a-InGaZnO4 at a low density of 5.53 g/cm³, O atom (of a hydroxyl; neighbours Ga at 1.84 Å (which has 5 O), Zn at 1.95 Å (4 O); H at 0.962 Å; 0.96 Å from the defect) at interstitial H (charge -1; as a hydroxyl; nearest metals Ga at 2.4 Å, Zn at 2.5 Å, Ga at 2.7 Å, In at 2.9 Å and Zn at 3.0 Å) by r2SCAN (remark: such values missed their lab check; a learned potential made the glass; metals trap two of the electrons, and in HSE06 such forms are almost never as stable as charge +1; includes a lasting rearrangement of the glass; the sign means little, as η is near 1) => quadrupole coupling C_Q of ¹⁷O -6.95 MHz, field-gradient asymmetry η 0.86